Computed values

formula, case, functional, remark, result
gas-phase reaction Ir(iPr-amd)(chd) + H2 → IrH(chd) + HiPr-amd, "chd: 1,3-cyclohexadiene, iPr-amd: N,N'-diisopropylacetamidinato", transition-state theory on r²SCAN-D4//PBE0-D3(BJ), not checked against measurements; the saddle lies below the separated products; oxidative addition wasn't searched, log10 of the pseudo-first-order rate constant in s⁻¹ at 100 Pa of co-reactant and 300 °C -2.4; log10 of the pseudo-first-order rate constant in s⁻¹ at 100 Pa of co-reactant and 400 °C -0.3
gas-phase reaction Y(OMe)3 + NH3 → Y(NH2)(OMe)2 + MeOH, -, transition-state theory on ωB97M-V, not checked against measurements; the saddle lies below the separated products; the reactants first form a complex; the barrier from the reactants' complex may be much higher, log10 of the pseudo-first-order rate constant in s⁻¹ at 100 Pa of co-reactant and 200 °C -1.0; log10 of the pseudo-first-order rate constant in s⁻¹ at 100 Pa of co-reactant and 300 °C 0.5; log10 of the pseudo-first-order rate constant in s⁻¹ at 100 Pa of co-reactant and 400 °C 1.6
gas-phase reaction Cr(iPr-amd)3 + H2O → Cr(OH)(iPr-amd)2 + HiPr-amd, "iPr-amd: N,N'-diisopropylacetamidinato", transition-state theory on PBE0-D3(BJ), not checked against measurements; the saddle lies below the separated products; the barrier from the reactants' complex may be much higher, log10 of the pseudo-first-order rate constant in s⁻¹ at 100 Pa of co-reactant and 400 °C -2.2
the gas-phase reaction Ir(iPr-amd)3 + H2O → Ir(OH)(iPr-amd)2 + HiPr-amd, "iPr-amd: N,N'-diisopropylacetamidinato", transition-state theory on r²SCAN-D4//PBE0-D3(BJ), not checked against measurements; the saddle lies below the separated products; the barrier from the reactants' complex may be much higher, log10 of the pseudo-first-order rate constant in s⁻¹ at 100 Pa of co-reactant and 200 °C -5.7; log10 of the pseudo-first-order rate constant in s⁻¹ at 100 Pa of co-reactant and 300 °C -4.2; log10 of the pseudo-first-order rate constant in s⁻¹ at 100 Pa of co-reactant and 400 °C -3.1
gas-phase reaction Rh(Me-amd)(CO)2 + NH3 → Rh(NH2)(CO)2 + HMe-amd, "Me-amd: N,N'-dimethylacetamidinato", transition-state theory on r²SCAN-D4//PBE0-D3(BJ), not checked against measurements; the saddle lies below the separated products; the reactants first form a complex; the barrier from the reactants' complex may be much higher, log10 of the pseudo-first-order rate constant in s⁻¹ at 100 Pa of co-reactant and 300 °C -2.4; log10 of the pseudo-first-order rate constant in s⁻¹ at 100 Pa of co-reactant and 400 °C -0.7